DFT results

Within r²SCAN, Nb-terminated C40 NbSi2(10-10) with a flat, clean surface (cut with its top layer 0.66 Å above the next (Si) layer, primitive surface cell) is found to have a Δd12/d12 of -24.4 %.
Within r²SCAN, D022 Al3Nb(112) with a flat, clean surface ((1×1) slab) is found to have a Δd12/d12 of 0.7 %.
Al-terminated D513 Ni2Al3(0001) with a flat, clean surface ((Al) subsurface layer 1.44 Å below the top layer as cut, p(1×1) cell) was studied in r²SCAN, where its Δd12/d12 equals -2.0 %.
Within r²SCAN, clean, flat fcc Ir(221) surface ((1×1) slab) is found to have a Δd12/d12 of -8.8 %.
the clean, flat (101) facet of C11b-structured WSi2 with Si termination ((W) subsurface layer 0.99 Å below the top layer as cut, p(1×1) cell) was studied in r²SCAN, where its Δd12/d12 equals -3.9 %.
Al-terminated θ-CuAl2(101) with a flat, clean surface (cut with its top layer 0.34 Å above the next (Cu) layer, primitive surface cell) was studied in r²SCAN, where its Δd12/d12 equals -22.2 %.
NiAl (CsCl-type) (210) plane, Ni-terminated, no roughness or adsorbates ((1×1) slab) was studied in r²SCAN, where its Δd12/d12 equals -35.2 %.